Calculated properties

[DFT (r2SCAN)] diamond-cubic Ge, vanadium at a substitutional site, charge state -1, 2 unpaired electrons: V off-site displacement Δr = 0.00 Å
[DFT (r2SCAN)] rhombohedral ZnInGaO4 [R3m], vanadium replacing zinc, ordered cell, defect charge +3: V off-site displacement Δr = 0.09 Å
[DFT (r2SCAN)] 3C-SiC, vanadium replacing silicon, charge state +1: V off-site displacement Δr = 0.00 Å